Computed values

## non-crystalline InGaZnO4 formed by cooling at 270 kelvin per picosecond, O atom (bonded to 1 In, 1 Ga and 1 Zn at 1.84 to 2.04 Å), defect-free, quenched sample 1
r²SCAN results
remark: such values missed their lab check; a learned potential made the glass
quadrupole coupling C_Q of ¹⁷O: 5.79 MHz
field-gradient asymmetry η: 0.24

## Ru self-diffusion along the Σ13 (31-40)[0001] symmetric tilt grain boundary in hcp Ru
RPBE results
remark: the same calculation in r2SCAN missed its lab check
migration barrier of the Ru vacancy (along [0001]): 1.02 eV
migration barrier of the Ru vacancy (along [5-720]): 1.15 eV
migration barrier of the Ru self-interstitial (along [0001]): 0.53 eV

## aqueous-phase C2H3N4⁻, singlet; ligand, in any protonation state: 3-amino-1,2,4-triazole
ωB97M-V/SMD//B3LYP-D4 with 12 explicit outer waters results
mean total intrinsic atomic orbital charge on the outer waters: -0.43 e

## amorphous In-Ga-Zn oxide (In:Ga:Zn = 4:2:3), Ga atom (bonded to 4 O; 2.90 Å from the defect) at an O vacancy (charge +2; the missing O was bonded to 1 In, 1 Ga and 2 Zn; nearest metals Zn at 2.3 Å, Zn at 2.3 Å, Ga at 2.9 Å, Ga at 3.2 Å and In at 3.7 Å)
r²SCAN results
remark: such values missed their lab check; a learned potential made the glass; includes a lasting rearrangement of the glass
quadrupole coupling C_Q of ⁷¹Ga: 11.9 MHz
field-gradient asymmetry η: 0.22

## tetragonal (P42/nmc) HfO2 with Ba on 3.12% of the cation sites and compensating vacancies on 1.56% of the O sites, clamped to the polar phase's (111) plane at 0% biaxial strain, in its own lowest orientation, one quasi-random Hf31BaO63 cell
LDA results
remark: the same calculation in r2SCAN+rVV10 missed its lab check; the tetragonal cell is distorted, and is tetragonal only on average
mean static permittivity (at fixed strain): 29.0
static permittivity normal to the film (at fixed strain, with its fourfold axis at about 55° to the film's normal): 28.2
lowest principal static permittivity (at fixed strain): 25.6
middle principal static permittivity (at fixed strain): 27.6
highest principal static permittivity (at fixed strain): 33.9

## gaseous ZrF2(NMe2), name: (dimethylamido)difluorozirconium
ωB97M-V without VV10//ωB97X-D3(BJ) results
dipole moment: 2.77 D

## EtOH adsorbed on fluorinated monoclinic HfO2(001), with 7.6 bridging F per nm², coverage 0.95 per nm², intact
r2SCAN+rVV10 results
remark: not checked against measurements; one of several forms of this termination; the surface is metastable, as it has a lower form
adsorption energy (negative if bound): -1.60 eV

## monoclinic zirconia, Ge–vacancy pair moving on the Zr sublattice, path: the lowest for long-range travel along one line, charge -4
r²SCAN results
remark: not checked against measurements
migration barrier: 2.60 eV

## Al3Ta (tantalum trialuminide) [#139], randomly located tantalum vacancy defects (V_Ta), D022 structure, 6.2 per 100 lattice sites, or 25% of the Ta sites
GGA-PBEsol results
root-mean-square displacement of the atoms from their lattice sites: 0.08 Å
largest principal strain against the perfect crystal at equal volume (in any cell, uncertain by up to 2 points): 0.4 %

## reaction of the HF2⁻ anion with Si(OH)3–NHCH3 (model compound for SiCN) that cleaves the Si–N linkage in water, 3 further explicit waters, etchant at 1 mol/L, associative path
PBE0-D3(BJ)/SMD//B3LYP-D4 results
remark: this method missed its lab check
Gibbs energy of the reactant complex relative to the separated reactants (25 °C): -8.0 kJ/mol
Gibbs energy of the first transition state relative to the separated reactants (Si-F forms, 25 °C): 25.0 kJ/mol
Gibbs energy of the intermediate relative to the separated reactants (adduct, 25 °C): -27.5 kJ/mol
Gibbs energy of the second transition state relative to the separated reactants (Si-N breaks, 25 °C): -16.1 kJ/mol
Gibbs energy of the product complex relative to the separated reactants (25 °C): -57.4 kJ/mol

## homogeneous gas-phase protolytic reaction between SiH2I2 and HCOOH producing SiH2IOCHO and HI
PBE0-D3(BJ)//ωB97X-D3(BJ) results
reaction enthalpy at 298 K: 4.3 kJ/mol

## clean Mo(110) surface, reaction GaCl3 → Ga* + Cl* + Cl* + Cl* (in which further bonds part too), 1.12 nm² cell, gas at 10 Pa
transition-state theory on rev-vdW-DF2//r2SCAN+rVV10 results
remark: this method missed its lab check on sticking probabilities; a lower, reacted state exists; an upper limit; no saddle was found; other bonds change too
log10 of the net rate per site in s⁻¹, ignoring competing reactions (150 °C): 4.3
log10 of the net rate per site in s⁻¹, ignoring competing reactions (250 °C): 4.2
log10 of the net rate per site in s⁻¹, ignoring competing reactions (350 °C): 4.2
log10 of the net rate per site in s⁻¹, ignoring competing reactions (450 °C): 4.2